We ran B3LYP-D4/C-PCM on the first transition state of In-As bond scission in In(OH)₂(H₂O)-AsH₂ (cluster model of InAs) by acid hydrolysis with H₃O⁺ in water (6 further explicit waters, etchant at 1 mol/L, hydrolysis; at this point: 3 H transfers) and found that its In–As distance to the leaving group is 2.591 angstrom and its magnitude of the imaginary frequency ν‡ is 1089 cm^-1. When the TS1 structure on the aqueous-phase pathway for In–As scission of In(OH)₂(H₂O)-AsH₂ (a molecular model of InAs) by the OH⁻ anion (6 further explicit waters, etchant at 1 mol/L, hydrolysis; at this point: In-As breaks) is calculated with B3LYP-D4/C-PCM, the In–As distance to the leaving group is 3.604 angstrom and the magnitude of the imaginary frequency ν‡ is 70 cm^-1.